DFT results

Ag substituting for Zn in Sr2ZnTeO6 (C2/m) (1 in 4) was studied in PBEsol+SOC, where its net spin magnetization integrated over the cell equals 0.992 μB, its highest spin magnetic moment among all atomic sites equals 0.413 μB and its maximum absolute m_orb over all atomic sites equals 0.043 μB.

Sulfur-site chlorine (site 1 of 3) in La₃NiInS₇ (P6₃) (substitution level 1/14) was studied in DFT (PBEsol) (remark: not the ground state), where its net spin magnetization integrated over the cell equals 3 μB and its highest spin magnetic moment among all atomic sites equals 1.024 μB.

Within r2SCAN meta-GGA, cadmium-site sodium in chalcopyrite cadmium silicon diphosphide (substitution level 1/8) is found to have a net spin magnetization integrated over the cell of 0.998 μB and a highest spin magnetic moment among all atomic sites of 0.110 μB.

A neutral aluminum-site vacancy (next to 1 As and 3 P) in InAl₃P₃As (C2) (supercell of 48 atoms) was studied in DFT-LDA, where its net spin magnetization integrated over the cell equals 0.991 μB and its highest spin magnetic moment among all atomic sites equals 0.109 μB.

Within PBEsol+SOC, strontium-site scandium in scheelite-type strontium molybdate(VI) (I4₁/a) (substitution level 1/4) (remark: doubtful: the moment doesn't fit the electron count, so bands are partly filled on this k-mesh) is found to have a net spin magnetization integrated over the cell of 0.882 μB, a highest spin magnetic moment among all atomic sites of 0.329 μB and a maximum absolute m_orb over all atomic sites of 0.005 μB.

Within vdW-DF-C09, a neutral fluorine-site vacancy in NaAgF₆ (R3̄) (supercell of 32 atoms) is found to have a net spin magnetization integrated over the cell of 1 μB and a highest spin magnetic moment among all atomic sites of 0.452 μB.

Within r2SCAN meta-GGA, Ti substituting for Sc (site 3 of 5) in Sc5InGaN7 (R3m) (20% Ti) (remark: doubtful) is found to have a net spin magnetization integrated over the cell of 0.156 μB and a highest spin magnetic moment among all atomic sites of 0.101 μB.

Co substituting for Hg in HgTe (P3221) (8.33% Co) was studied in DFT (PBEsol) (remark: doubtful: the moment doesn't fit the electron count, so bands are partly filled on this k-mesh), where its net spin magnetization integrated over the cell equals 2.841 μB and its highest spin magnetic moment among all atomic sites equals 1.851 μB.

Within HSE06 hybrid DFT, platinum-site niobium in Sn₃PtS₇Te (R3m) (substitution level 1/4) is found to have a net spin magnetization integrated over the cell of 1 μB and a highest spin magnetic moment among all atomic sites of 0.591 μB.

Selenium-site tin in wurtzite zinc(II) selenide (substitution level 1/18) was studied in optPBE-vdW (remark: doubtful: the moment doesn't fit the electron count, so bands are partly filled on this k-mesh), where its net spin magnetization integrated over the cell equals 1.784 μB and its highest spin magnetic moment among all atomic sites equals 0.430 μB.

A neutral nitrogen-site vacancy (next to 1 B) in Ga₂BN₃ (Imm2) (supercell of 30 atoms) was studied in TASK, where its net spin magnetization integrated over the cell equals 1 μB and its highest spin magnetic moment among all atomic sites equals 0.258 μB.

As substituting for S in hexagonal La2O2S (P-3m1) (under +3% of biaxial strain in the (0001) plane, 25% As) was studied in LDA (VWN), where its net spin magnetization integrated over the cell equals 1 μB and its highest spin magnetic moment among all atomic sites equals 0.458 μB.